The (111) surface of vacancy-ordered double perovskite K2TiCl6 (Fm-3m) (16.9 Å film) was studied in HSE06, where its γ_surf equals 0.1 J m⁻².

Within rSCAN, the (001) surface of RuAl2 (Fddd) (4.4 Å film) (remark: doubtful: it includes the strain energy of another functional's geometry) is found to have a γ_surf of 1.9 J m⁻².